DFT results

At the r2SCAN level, Sc3CuZn3Si2 in P-62m shows an energy of formation of -0.64 eV per atom.
At the r2SCAN level, the (110) NiCo2 surface in I4/mmm (8.6 Å thick) (remark: doubtful: it includes the strain energy of another functional's geometry) shows a surface energy of 2.44 J/m².
At the SCAN+rVV10 level, a neutral Sn self-interstitial in TaSn2TiSe8 in C2/m (relative to the pure elements, supercell of 24 atoms) (remark: doubtful: it includes the strain energy of another functional's geometry) shows a defect formation energy of 0.95 eV.
According to r2SCAN, the (010) surface of MnFe5Co2 in Cmm2 (3.9 Å film) (remark: doubtful) has a work function of 4.69 eV.
At the HSE06 level, an O-on-C substitution (site 1 of 2) in VNb2CN2 in Pm (on 1 of 4 sublattice sites) shows a substitution energy of -4.37 eV.
At the r2SCAN level, NbSiBi in P4/nmm shows a density of states within about 0.4 eV of the Fermi level of 0.287 states/eV per atom.
According to r2SCAN, the (100) NbZrN surface in P4/nmm (9.9 Å thick) has a surface energy of 2.34 J/m².
According to optB88-vdW, the (110) Ga2YLa surface in P4/mmm (15.3 Å thick) has a density of states within about 0.2 eV of the Fermi level of 0.588 states/eV per atom.